First-principles data

TlGaPAs in P3m1, uniaxial [0001] strain of +1%; PBEsol; mean transverse strain: -0.227 %